Simulation summary

## one Pt atom on free-standing monolayer GaS with one S vacancy in the upper face
RPBE on r²SCAN+rVV10 geometries results
remark: not checked against measurements; the path crosses beside the opening; a trap on the path costs more to leave
Eb(top→bottom) through the sheet, referenced to the landing site: 3.45 eV
activation energy for passing through the sheet from below, starting from the landing site: 0.81 eV

## amorphous Al2O3 with 7.2 OH per nm², reaction [C6H4N3]* + MoO2Cl2 → Cl* + [C6H4N3]MoO2Cl at a full inhibitor layer of benzotriazole (bound by benzotriazole + OH* → C6H4N3* + H2O; 3.6 per nm²), 1.11 nm² cell
optB88-vdW//r²SCAN+rVV10 results
remark: not checked against measurements; one patch of a glass that a learned potential made; the slab has a lower form
ΔE_rxn (separated reactants → adsorbed products): -0.13 eV
overall energy change of reaction from isolated reactants to isolated products: 1.00 eV

## oxidation of the Ge–H bond in the germanium cluster model Ge(GeH3)(OH)2-H by HO2⁻ in water, with 3 extra water molecules treated explicitly, 1 mol L⁻¹ etchant, oxidation via a multistep mechanism
ωB97M-V/SMD//B3LYP-D4 results
remark: this method missed its lab check; probably too high, as this functional overestimates saddles with a long O-O bond
electronic energy of the second transition state relative to the separated reactants (H-O forms, Ge-H breaks and O-O breaks): 50.8 kJ/mol

## reaction between adsorbed cyclo[C(C(CH2)(CH3))CH(O)CHC(CH2)CHCH] and adsorbed O that yields adsorbed cyclo[C(C(CH2)2)CH(O)CHC(CH2)CHCH] and OH on Ru(0001)
rev-vdW-DF2 results
C-H bond length in the transition state (breaking bond): 1.43 Å
d(H–O) at the transition state for the incipient bond: 1.37 Å
rigid-slab imaginary frequency at the first-order saddle point, given as a positive number: 1459 cm⁻¹
total net Bader charge of the adsorbed species in the TS geometry: -1.79 e
ΔZPE‡ (forward): -0.16 eV

## cleavage of the Ge-H bond in Ge(GeH3)2(OH)-H (Ge cluster model) by aqueous HF2⁻, extra explicit waters: 3, etchant: 1 M, mechanism: associative
PBE0-D3(BJ)/SMD//B3LYP-D4 results
remark: this method missed its lab check; ωB97M-V's barriers for Ge and SiGe are far above those from measured etch rates
Gibbs free energy barrier at 25 °C (largest rise from the reactants or any preceding minimum): 115.3 kJ/mol
log10 of the per-bond transition state theory rate in s⁻¹ at 25 °C in 1 M etchant: -7.4

## clean W(110), pentakis(dimethylamido)tantalum adsorbed on a full inhibitor layer of acetylacetone (enol) (bound by Hacac → C5H7O2* + ½ H2; 2.7 per nm²), cell footprint 1.48 nm²
optB88-vdW//r²SCAN+rVV10 results
remark: not checked against measurements
non-dissociative adsorption energy (negative if bound): -0.99 eV

## •N=Si2 center near the Si3N4 interface with polar GaN surfaces, depth 3.3 Å in a-Si3N4 from interface 1 with the Ga face (0001) of GaN
hybrid DFT (HSE06) results
remark: one site in one model; the defect moves or rebonds away from this site
spin-only total magnetic moment of the supercell, charge state -1: 0.00 Bohr magnetons
d_min of the N atom (bond to Si, q = -1): 1.709 Å
IAO charge on the nitrogen atom (q = -1): -1.14 e

## P_Ti substitutional defect at the (131) twin boundary in C54-type TiSi2, substituting on the most compressed Ti site, one solute atom per 0.73 nm², with a the shortest axis and c the longest
DFT (r2SCAN) results
remark: not checked against measurements
segregation energy relative to a substitutional site in bulk TiSi2 (negative = favorable segregation): -0.09 eV